Ta3Nb2Au (P4/mmm, no. 123) | r2SCAN meta-GGA | product of resistivity and electron mean free path along the least favourable axis 17.7 ×10⁻¹⁶ Ω m²
FeNiIr4Ga2 (P4/mmm, no. 123) | r2SCAN meta-GGA | product of resistivity and electron mean free path along the least favourable axis 16.3 ×10⁻¹⁶ Ω m² | degree of spin polarization of the current 63 %
RhAl4Ge (I41/amd) | r2SCAN meta-GGA | product of resistivity and electron mean free path along the least favourable axis 17.7 ×10⁻¹⁶ Ω m²
La3In2 (P4/mbm) | r2SCAN meta-GGA | product of resistivity and electron mean free path along the least favourable axis 29.8 ×10⁻¹⁶ Ω m²